Calculated properties

C20H12Ag2O4 (C2/c) was studied in r2SCAN+rVV10, where its average partial charge on silver by Bader partitioning equals 0.66 e, its average partial charge on hydrogen by Bader partitioning equals 0.05 e, its average partial charge on carbon by Bader partitioning equals 0.15 e and its average partial charge on oxygen by Bader partitioning equals -1.22 e. V5B2As (I4/mcm) was studied in r2SCAN meta-GGA, where its average partial charge on vanadium by Bader partitioning equals 0.90 e, its average partial charge on boron by Bader partitioning equals -1.41 e and its average partial charge on arsenic by Bader partitioning equals -1.66 e. Within r2SCAN+rVV10, C14H12N4O5 (P-1) is found to have an average partial charge on carbon by Bader partitioning of 0.20 e, an average partial charge on hydrogen by Bader partitioning of 0.12 e, an average partial charge on oxygen by Bader partitioning of -0.64 e and an average partial charge on nitrogen by Bader partitioning of -0.26 e. Within r2SCAN+rVV10, NaPaPuS4 (Imma) is found to have an average partial charge on sodium by Bader partitioning of 0.87 e, an average partial charge on protactinium by Bader partitioning of 2.25 e, an average partial charge on plutonium by Bader partitioning of 1.84 e and an average partial charge on sulfur by Bader partitioning of -1.24 e. β-germanium disulphide was studied in r2SCAN+rVV10, where its average partial charge on germanium by Bader partitioning equals 1.42 e and its average partial charge on sulfur by Bader partitioning equals -0.71 e. Within r2SCAN+rVV10, MgSnTe2 (P3m1) is found to have an average partial charge on magnesium by Bader partitioning of 1.59 e, an average partial charge on tin by Bader partitioning of 0.74 e and an average partial charge on tellurium by Bader partitioning of -1.16 e. TiH2Cl3 (P63/mmc) was studied in r2SCAN+U+rVV10, where its average partial charge on titanium by Bader partitioning equals 1.89 e, its average partial charge on hydrogen by Bader partitioning equals 0.00 e and its average partial charge on chlorine by Bader partitioning equals -0.63 e. Within r2SCAN meta-GGA, Y3MgAg2 (P4/mmm) is found to have an average partial charge on yttrium by Bader partitioning of 1.41 e, an average partial charge on magnesium by Bader partitioning of -0.71 e and an average partial charge on silver by Bader partitioning of -1.76 e. Within r2SCAN meta-GGA, CuAg6Zn5 (Immm) is found to have an average partial charge on copper by Bader partitioning of 0.06 e, an average partial charge on silver by Bader partitioning of -0.25 e and an average partial charge on zinc by Bader partitioning of 0.29 e. Sr6IrAu3 (P21/c) was studied in r2SCAN meta-GGA, where its average partial charge on strontium by Bader partitioning equals 1.25 e, its average partial charge on iridium by Bader partitioning equals -2.41 e and its average partial charge on gold by Bader partitioning equals -1.70 e. Y4Ga3 (R-3) was studied in r2SCAN meta-GGA, where its average partial charge on yttrium by Bader partitioning equals 1.38 e and its average partial charge on gallium by Bader partitioning equals -1.84 e. Within r2SCAN meta-GGA, Nb3AlN (Cmcm) is found to have an average partial charge on niobium by Bader partitioning of 0.71 e, an average partial charge on aluminum by Bader partitioning of -0.37 e and an average partial charge on nitrogen by Bader partitioning of -1.75 e. Within r2SCAN meta-GGA, HfNi9Si2 (P4/mmm) is found to have an average partial charge on hafnium by Bader partitioning of 1.58 e, an average partial charge on nickel by Bader partitioning of -0.27 e and an average partial charge on silicon by Bader partitioning of 0.42 e. Within r2SCAN+rVV10, Tl3In2I5 (C2/m) is found to have an average partial charge on thallium by Bader partitioning of 0.58 e, an average partial charge on indium by Bader partitioning of 0.63 e and an average partial charge on iodine by Bader partitioning of -0.60 e. SnPTe3 (Pc) was studied in r2SCAN+rVV10, where its average partial charge on tin by Bader partitioning equals 0.74 e, its average partial charge on phosphorus by Bader partitioning equals -0.18 e and its average partial charge on tellurium by Bader partitioning equals -0.19 e. Hf3CoSi3 (C2/m) was studied in r2SCAN meta-GGA, where its average partial charge on hafnium by Bader partitioning equals 1.43 e, its average partial charge on cobalt by Bader partitioning equals -0.81 e and its average partial charge on silicon by Bader partitioning equals -1.16 e. WTe3O12 (P2) was studied in r2SCAN meta-GGA, where its average partial charge on tungsten by Bader partitioning equals 3.15 e, its average partial charge on tellurium by Bader partitioning equals 3.45 e and its average partial charge on oxygen by Bader partitioning equals -1.13 e. Within r2SCAN meta-GGA, ScMn12 (I-4m2) is found to have an average partial charge on scandium by Bader partitioning of 1.57 e and an average partial charge on manganese by Bader partitioning of -0.13 e. Within r2SCAN meta-GGA, YHfCu6 (Pmm2) is found to have an average partial charge on yttrium by Bader partitioning of 1.68 e, an average partial charge on hafnium by Bader partitioning of 1.56 e and an average partial charge on copper by Bader partitioning of -0.54 e. Ba3Zn3Ga (C2/m) was studied in r2SCAN meta-GGA, where its average partial charge on barium by Bader partitioning equals 1.06 e, its average partial charge on zinc by Bader partitioning equals -0.80 e and its average partial charge on gallium by Bader partitioning equals -0.79 e. Ag3Au4In2 (C2/m) was studied in r2SCAN meta-GGA, where its average partial charge on silver by Bader partitioning equals 0.09 e, its average partial charge on gold by Bader partitioning equals -0.45 e and its average partial charge on indium by Bader partitioning equals 0.77 e. C12H14N2O2S4 (P21/c) was studied in r2SCAN+rVV10, where its average partial charge on carbon by Bader partitioning equals 0.28 e, its average partial charge on hydrogen by Bader partitioning equals 0.03 e, its average partial charge on oxygen by Bader partitioning equals -1.19 e, its average partial charge on nitrogen by Bader partitioning equals -1.28 e and its average partial charge on sulfur by Bader partitioning equals 0.30 e. Within r2SCAN meta-GGA, Ta2Ru3Rh3 (Pmmm) is found to have an average partial charge on tantalum by Bader partitioning of 1.51 e, an average partial charge on ruthenium by Bader partitioning of -0.39 e and an average partial charge on rhodium by Bader partitioning of -0.61 e. Within r2SCAN+rVV10, CsLiCeBr6 (P-31c) is found to have an average partial charge on cesium by Bader partitioning of 0.88 e, an average partial charge on lithium by Bader partitioning of 0.91 e, an average partial charge on cerium by Bader partitioning of 2.06 e and an average partial charge on bromine by Bader partitioning of -0.64 e. Within r2SCAN+rVV10, C14H24N6Rb2 (P-1) is found to have an average partial charge on rubidium by Bader partitioning of 0.84 e, an average partial charge on carbon by Bader partitioning of 0.17 e, an average partial charge on nitrogen by Bader partitioning of -1.19 e and an average partial charge on hydrogen by Bader partitioning of 0.13 e. TiVRu2 (P4/mmm) was studied in r2SCAN meta-GGA, where its average partial charge on titanium by Bader partitioning equals 1.45 e, its average partial charge on vanadium by Bader partitioning equals 1.09 e and its average partial charge on ruthenium by Bader partitioning equals -1.27 e. Within r2SCAN meta-GGA, HfTi6Sn (Amm2) is found to have an average partial charge on hafnium by Bader partitioning of -0.26 e, an average partial charge on titanium by Bader partitioning of 0.33 e and an average partial charge on tin by Bader partitioning of -1.70 e. Within r2SCAN+U, Fe2OF3 (C2) is found to have an average partial charge on iron by Bader partitioning of 1.80 e, an average partial charge on oxygen by Bader partitioning of -1.23 e and an average partial charge on fluorine by Bader partitioning of -0.79 e. Within r2SCAN+rVV10, silicon monoselenide (Imma) is found to have an average partial charge on silicon by Bader partitioning of 1.10 e and an average partial charge on selenium by Bader partitioning of -1.10 e. Within r2SCAN meta-GGA, HfNiSb (P-6m2) is found to have an average partial charge on hafnium by Bader partitioning of 1.60 e, an average partial charge on nickel by Bader partitioning of -0.76 e and an average partial charge on antimony by Bader partitioning of -0.84 e. La2MgZnSe5 (Cmc21) was studied in r2SCAN meta-GGA, where its average partial charge on lanthanum by Bader partitioning equals 1.87 e, its average partial charge on magnesium by Bader partitioning equals 1.68 e, its average partial charge on zinc by Bader partitioning equals 0.79 e and its average partial charge on selenium by Bader partitioning equals -1.24 e. Within r2SCAN+rVV10, C5H3ClCuNS (P21/c) is found to have an average partial charge on copper by Bader partitioning of 0.58 e, an average partial charge on carbon by Bader partitioning of 0.19 e, an average partial charge on nitrogen by Bader partitioning of -1.29 e, an average partial charge on hydrogen by Bader partitioning of 0.10 e, an average partial charge on sulfur by Bader partitioning of -0.29 e and an average partial charge on chlorine by Bader partitioning of -0.25 e.